DFT results

Task: estimate the r²SCAN+rVV10 result for S2 Se1 Sr1 (C2/c, #15).
Answer: bulk modulus 20.1 GPa

Q: What does r2SCAN give for Ag5 Cl6 K1 (C2/m, #12)?
A: The theoretical minimum direct band gap is 2.02 eV.